Simulation summary

Crystal	Symmetry	Case	Theory	Remark	dNN(Fe–O) [Å]	Fe–O stretching force constant for the nearest O atom [eV/Å²]	Fe–O distance (2nd to 3rd nearest O atoms) [Å]	Bond-stretching force constant between iron and each of its 2nd to 3rd closest oxygen atoms [eV/Å²]	Fe–O distance (4th nearest O atom) [Å]	k_stretch(Fe–O) for the 4th nearest O [eV/Å²]
rhombohedral ZnInGaO₄	R3m, no. 160	Fe substitutional on Zn, ordered model, q = +2, spin moment 4 μB	DFT-HSE06	its small supercell probably lowers the symmetry	1.79	11.1	1.88	8.0	1.89	7.1